{"compound": "NbCo₄Al₅", "space_group": "#123", "method": "MACE-MPA-0 (machine-learned potential)", "cell volume per atom [A^3/atom]": 12.6}
{"compound": "Li2TiTeO6", "space_group": "Fm-3m", "method": "r2SCAN meta-GGA", "absorption edge at α = 10 μm⁻¹ [eV]": 3.614, "optical reflectance for 589 nm light [%]": 14.28, "n at 589 nm": 2.215, "imaginary refractive index (589 nm)": 0.000, "n at 193 nm": 1.756, "imaginary refractive index (193 nm)": 0.743}
{"compound": "ordered Mg₀.₂₅Cd₀.₇₅Se", "space_group": "#215", "system": "with the lattice vectors of MgCd₃S₄", "method": "DFT (PBEsol)", "calculated minimum direct energy gap [eV]": 1.336}
{"compound": "Sr₃Se₂Te", "space_group": "#164", "method": "DFT-LDA", "orientationally averaged effective hole mass (harmonic average) [m_e]": 0.401, "VRH shear modulus G [GPa]": 28.58, "E_Hill [GPa]": 71.02, "elastic constant C11 [GPa]": 81.62, "elastic constant C12 [GPa]": 23.36}
{"compound": "GeBi₂Te₄", "space_group": "#166", "system": "uniaxial strain ∥ [11̄00]: +1.5%", "method": "r2SCAN+rVV10", "average transverse strain [%]": -0.448}
{"compound": "MoAs₂", "space_group": "#12", "system": "sheared by +2.25% between the [001] and [010] axes", "method": "HSE06 hybrid DFT", "density of electronic states g(E) within roughly 0.2 eV on either side of the Fermi level [states/eV per atom]": 0.166, "E_strained − E_unstrained [meV/atom]": 1.847, "shear stress τ [GPa]": 1.576}
{"compound": "K₂TlVSe₄", "space_group": "#121", "system": "+2% axial strain along [001] at fixed cross-section", "method": "DFT (PBEsol)", "E_strained − E_unstrained [meV/atom]": 2.044, "uniaxial stress σ (positive in tension) [GPa]": 1.091}
{"compound": "Ti₄Ru₄C₃N", "space_group": "#107", "method": "rSCAN", "density of electronic states g(E) within roughly 0.4 eV on either side of the Fermi level [states/eV per atom]": 0.525}
{"compound": "vacancy-ordered double perovskite Rb₂TeBr₆", "system": "with the lattice vectors of Cs₂TeBr₆", "method": "r2SCAN meta-GGA", "electron effective mass [m_e]": 0.46}
{"compound": "ScTi₂N₃", "space_group": "#164", "method": "r2SCAN meta-GGA", "remark": "doubtful: two programs disagree under PBEsol", "E_f [eV atom⁻¹]": -2.04}
{"compound": "Ru₃P₂", "space_group": "#164", "method": "r2SCAN meta-GGA", "density of electronic states g(E) within roughly 0.2 eV on either side of the Fermi level [states/eV per atom]": 0.466}
{"compound": "Ti₂Mn₃Fe", "space_group": "#166", "method": "DFT (PBEsol)", "v_t (polycrystal) [km s⁻¹]": 3.325, "Debye temperature from elastic wave velocities [K]": 482.7}